First-principles data

GaAsSb (Sb fraction 0.75)/AlAs heterojunction, pseudomorphic on In₀.₃Ga₀.₇As(001) by HSE06+SOC => CBO (AlAs relative to GaAs₀.₂₅Sb₀.₇₅) -0.172 eV, VBO (GaAs₀.₂₅Sb₀.₇₅ relative to AlAs) 1.28 eV, calculated band gap E_g of GaAs₀.₂₅Sb₀.₇₅ 0.696 eV, calculated band gap E_g of AlAs 1.81 eV